Relaxed structures from a DFT study of the gas-phase protolysis Mo((CH3)3CN)2(N(CH3)2)2 + HCOOH → Mo((CH3)3CN)2(N(CH3)2)(HCOO) + HN(CH3)2

They can include metastable forms and fragments. Learned potentials proposed many of the starting structures.

A free molecule (11 C, 25 H, 1 Mo, 3 N and 2 O atoms, singlet), relaxed in ωB97X-D3(BJ):
42
pbc="F F F"
Mo -0.092 -1.135 -0.453
C -2.692 1.117 -2.706
H -3.068 2.102 -3.027
H -2.272 0.599 -3.581
H -3.541 0.524 -2.331
C -1.624 1.274 -1.615
C -2.221 1.946 -0.371
H -3.061 1.351 0.021
H -1.461 2.032 0.42
H -2.593 2.954 -0.616
C -0.43 2.075 -2.146
H -0.745 3.084 -2.454
H 0.017 1.566 -3.014
H 0.343 2.169 -1.369
N -1.177 -0.052 -1.235
C 1.386 1.774 1.6
H 0.889 2.378 0.827
H 0.621 1.414 2.305
H 2.09 2.422 2.147
C 2.13 0.589 0.969
C 3.135 1.076 -0.083
H 3.646 0.218 -0.547
H 2.623 1.642 -0.876
H 3.894 1.727 0.379
C 2.844 -0.231 2.053
H 3.615 0.376 2.556
H 3.323 -1.115 1.607
H 2.122 -0.577 2.809
N 1.175 -0.279 0.321
C -2.604 -1.914 1.026
H -3.037 -2.912 1.223
H -3.048 -1.518 0.105
H -2.883 -1.254 1.87
N -1.159 -2.01 0.893
C -0.522 -2.55 2.088
H -0.697 -1.89 2.959
H -0.935 -3.547 2.32
H 0.557 -2.663 1.929
O 0.649 -2.268 -1.982
C 1.389 -3.223 -1.486
H 1.875 -3.865 -2.25
O 1.536 -3.407 -0.288

The products' complex (13 C, 32 H, 1 Mo, 4 N and 2 O atoms, singlet), relaxed in ωB97X-D3(BJ):
52
pbc="F F F"
Mo -0.18 -0.808 0.187
C 0.936 2.238 2.106
H 0.188 2.645 1.41
H 1.512 3.073 2.536
H 0.398 1.724 2.916
C 1.867 1.257 1.376
C 2.565 1.954 0.201
H 3.246 1.259 -0.313
H 3.158 2.81 0.56
H 1.826 2.322 -0.525
C 2.914 0.694 2.349
H 2.423 0.186 3.193
H 3.558 -0.038 1.838
H 3.55 1.5 2.749
N 1.063 0.162 0.885
C -2.522 0.744 -2.789
H -1.739 0.425 -3.494
H -3.197 -0.109 -2.622
H -3.094 1.562 -3.255
C -1.907 1.203 -1.46
C -3.009 1.653 -0.488
H -3.754 0.856 -0.35
H -2.574 1.889 0.496
H -3.522 2.547 -0.877
C -0.918 2.352 -1.69
H -1.426 3.211 -2.157
H -0.488 2.679 -0.733
H -0.096 2.037 -2.35
N -1.233 0.078 -0.85
C -0.775 -1.315 3.05
H -0.536 -2.397 3.112
H 0.157 -0.756 3.217
H -1.478 -1.082 3.872
N -1.352 -0.954 1.771
C -2.677 -1.513 1.601
H -3.12 -1.163 0.659
H -3.338 -1.21 2.435
H -2.66 -2.622 1.573
C 1.41 -0.508 -2.556
H 2.067 -0.916 -3.345
H 0.452 -0.215 -3
H 1.884 0.383 -2.123
N 1.169 -1.503 -1.505
C 2.428 -2.077 -1.008
H 3.038 -1.277 -0.566
H 2.994 -2.56 -1.822
H 2.21 -2.819 -0.229
O -0.249 -2.936 0.329
C -0.513 -3.846 -0.548
H -0.719 -4.845 -0.099
O -0.539 -3.708 -1.768
H 0.6 -2.264 -1.898

The reactants' complex (13 C, 32 H, 1 Mo, 4 N and 2 O atoms, singlet), relaxed in ωB97X-D3(BJ):
52
pbc="F F F"
Mo -0.062 -0.796 -0.24
C -2.264 2.086 -1.989
H -2.443 3.061 -2.471
H -2.838 2.044 -1.052
H -2.623 1.293 -2.664
C -0.769 1.901 -1.694
C 0.052 1.932 -2.991
H 1.119 1.768 -2.774
H -0.286 1.143 -3.681
H -0.058 2.906 -3.494
C -0.285 2.984 -0.723
H 0.786 2.855 -0.505
H -0.431 3.984 -1.161
H -0.852 2.926 0.217
N -0.6 0.593 -1.1
C 3.048 -0.694 2.45
H 2.377 -1.172 3.18
H 3.526 -1.484 1.849
H 3.833 -0.152 3.001
C 2.258 0.264 1.547
C 1.565 1.341 2.392
H 2.308 1.94 2.943
H 0.979 2.013 1.748
H 0.878 0.876 3.115
C 3.187 0.902 0.506
H 2.616 1.569 -0.158
H 3.98 1.489 0.996
H 3.659 0.124 -0.114
N 1.248 -0.51 0.856
C -0.067 -2.221 -2.865
H -0.919 -1.536 -2.973
H 0.701 -1.943 -3.612
H -0.415 -3.243 -3.101
N 0.47 -2.16 -1.514
C 1.6 -3.056 -1.326
H 1.3 -4.106 -1.504
H 2.419 -2.816 -2.03
H 1.986 -2.975 -0.301
C -2.944 -1.405 0.253
H -3.136 -0.422 -0.197
H -3.039 -2.185 -0.528
H -3.725 -1.596 1.012
N -1.623 -1.406 0.879
C -1.371 -2.63 1.641
H -0.388 -2.569 2.131
H -1.385 -3.532 1
H -2.138 -2.76 2.427
O -2.761 1.802 1.508
C -2.394 1.455 2.609
H -2.487 2.107 3.504
O -1.846 0.297 2.92
H -1.743 -0.288 2.076

The reactants' complex (13 C, 32 H, 1 Mo, 4 N and 2 O atoms, singlet), relaxed in ωB97X-D3(BJ):
52
pbc="F F F"
Mo -0.607 -0.574 -0.009
C -2.137 2.645 -2.066
H -2.14 3.718 -2.318
H -3.118 2.384 -1.641
H -1.997 2.07 -2.995
C -1.016 2.324 -1.067
C 0.353 2.655 -1.678
H 1.156 2.406 -0.969
H 0.514 2.07 -2.595
H 0.418 3.727 -1.923
C -1.231 3.098 0.241
H -0.444 2.845 0.967
H -1.208 4.185 0.061
H -2.204 2.836 0.685
N -1.07 0.906 -0.781
C 2.739 -1.107 2.17
H 2.249 -2.019 2.546
H 3.198 -1.326 1.195
H 3.532 -0.82 2.879
C 1.716 0.028 2.023
C 1.047 0.337 3.37
H 1.796 0.673 4.105
H 0.293 1.131 3.251
H 0.546 -0.559 3.767
C 2.396 1.281 1.457
H 1.669 2.1 1.352
H 3.2 1.617 2.131
H 2.832 1.058 0.473
N 0.686 -0.427 1.116
C -0.934 -2.082 -2.509
H -1.429 -1.149 -2.819
H -0.443 -2.521 -3.397
H -1.711 -2.791 -2.166
N 0.053 -1.798 -1.468
C 0.787 -2.995 -1.06
H 0.135 -3.739 -0.563
H 1.239 -3.483 -1.943
H 1.597 -2.713 -0.375
C -3.526 -0.92 0.631
H -3.575 -0.288 -0.265
H -4.166 -1.806 0.468
H -3.947 -0.353 1.483
N -2.153 -1.319 0.897
C -2.037 -2.149 2.086
H -0.991 -2.435 2.257
H -2.634 -3.073 1.977
H -2.403 -1.613 2.983
O 3.339 -0.72 -1.309
C 2.994 -0.286 -2.386
H 3.682 0.275 -3.054
O 1.796 -0.401 -2.926
H 1.161 -0.903 -2.287
